Computed values

| compound | space group | functional | mixing enthalpy with respect to I4/mmm Sc₃Au₄ and I4/mmm Hf₃Au₄ [meV/atom] |
|---|---|---|---|
| Hf₅ScAu₈ intermetallic | Amm2 | r2SCAN | 29.00 |